AlSb (F-43m) at 6.25% C occupancy of the Al site (1.1×10²¹ C atoms per cm³) (periodic dopant array, charge state q = 0, cell fixed to the undoped r2SCAN+rVV10 lattice, no SOC) was studied in HSE06 on r²SCAN geometries (remark: not checked against measurements), where its height of the L valley above the bottom of the conduction band in the pure host equals 0.191 eV and its Γ-valley offset from the conduction band edge in the undoped material equals 0.524 eV.

Mn-doped SiGe (F-43m, 3.7×10²⁰ cm⁻³, 1.56% of Si sites substituted) (neutral dopants arranged periodically in an ordered alloy, fixed undoped r2SCAN cell, without spin-orbit interaction) was studied in LAK on r²SCAN geometries (remark: not checked against measurements), where its height of the L valley above the bottom of the conduction band in the pure host equals 0.451 eV and its Δ(E_L − E_c) of the L conduction valley on doping equals -0.004 eV.

P-doped ZnTe (F-43m, 2.8×10²⁰ cm⁻³, 1.56% of Te sites substituted) (periodic dopant array, charge state q = 0, cell fixed to the undoped r2SCAN+rVV10 lattice, no SOC) was studied in TASK on r²SCAN geometries (remark: not checked against measurements), where its height of the L valley above the bottom of the conduction band in the pure host equals 0.262 eV and its Δ(E_L − E_c) of the L conduction valley on doping equals 0.008 eV.

Si-doped AlSb (F-43m, 2.7×10²⁰ cm⁻³, 1.56% of Al sites substituted) (periodic dopant array, charge state q = 0, cell fixed to the undoped r2SCAN+rVV10 lattice, no SOC) was studied in TASK on r²SCAN geometries (remark: not checked against measurements), where its height of the L valley above the bottom of the conduction band in the pure host equals 0.373 eV and its Γ-valley offset from the conduction band edge in the undoped material equals 0.956 eV.